Computed values

When Mo2ZrHfN4 in #123 is calculated with DFT-PBEsol, the volume is 10.7 Å³ per atom.